Task: estimate the r²SCAN result for FeRhIrAl (F-43m).
Answer: slope of ln(magnetic moment) vs. ln(volume) 0.42 and bulk modulus 230 GPa

Q: What does r²SCAN give for Hf<sub>6</sub>InSn (Pm-3)?
A: The slope of ln(magnetic moment) vs. ln(volume) is -0.77 and the bulk modulus is 113 GPa.